Simulation summary

With WC, we obtain for Fe5Pb [P4/mmm] (no spin) a density of states within about 0.4 eV of the Fermi level of 2.211 states/eV per atom.
Calculations on InLiLaCa [P4₂/mmc] with r2SCAN meta-GGA yield a density of states within about 0.4 eV of the Fermi level of 0.683 states/eV per atom and an energy relative to the F-43m order of 30.36 meV/atom.
Calculations on C14 TaCo2 [P63/mmc] (+1% biaxial strain in the (0001) plane) with mBEEF yield a density of states within about 0.4 eV of the Fermi level of 1.299 states/eV per atom.
With r2SCAN+rVV10, we obtain for CdZnPd₂La₂ [P3̄m1] a density of states within about 0.4 eV of the Fermi level of 0.693 states/eV per atom.
With r2SCAN meta-GGA, we obtain for BaY2Se3 [P-3m1] (P3m1 order with 33% unlike pairs) a density of states within about 0.4 eV of the Fermi level of 0.431 states/eV per atom.
With TPSS, we obtain for AlMg₃Pd₄ [P4/mmm] (P4/mmm atomic arrangement with 33% mixed pairs) a density of states within about 0.4 eV of the Fermi level of 0.371 states/eV per atom.
Calculations on Fe₅InS₈ [C2/m] with DFT (PBEsol) yield a density of states within about 0.4 eV of the Fermi level of 0.786 states/eV per atom, a spin polarisation near the Fermi level of -14.20 % and a largest spin moment on one atom of 0.944 μB.
Calculations on U₄B₃C₅ [Pmm2] ([100] axis strained uniaxially by +2.4%) with HSE06 hybrid DFT yield a density of states within about 0.4 eV of the Fermi level of 0.672 states/eV per atom.